Computed values

With vdW-DF-cx, we obtain for Ca₂CoLa₄Ni₃ (Cm) an electronic DOS in a window of about ±0.4 eV centered on the Fermi energy of 0.963 states/eV per atom.

With DFT (LDA), we obtain for MoNiTi₄ (P4/mmm) an electronic DOS in a window of about ±0.4 eV centered on the Fermi energy of 1.405 states/eV per atom.

Calculations on H₈Hf₃Zr (I4/mmm) with DFT (LDA) yield an electronic DOS in a window of about ±0.4 eV centered on the Fermi energy of 0.191 states/eV per atom and a ΔE_mix vs. I4/mmm ZrH₂ and I4/mmm HfH₂ of -1.471 meV atom⁻¹.

Calculations on HfS₄Se₆Ti₄ (P3m1) with r²SCAN+D3(BJ) yield an electronic DOS in a window of about ±0.4 eV centered on the Fermi energy of 0.287 states/eV per atom.